Computed values

At the r2SCAN level, a Ga atom (bonded to 4 O; 2.93 Å from the defect) at interstitial H (charge +1; as a hydroxyl; nearest metals Zn at 2.4 Å, Zn at 2.5 Å, Zn at 2.5 Å, In at 2.7 Å and Ga at 2.9 Å) in a-InGaZnO4 (remark: such values missed their lab check; a learned potential made the glass) shows a C_Q (e²qQ/h) of ⁷¹Ga of 21.1 MHz and an EFG tensor asymmetry of 0.82.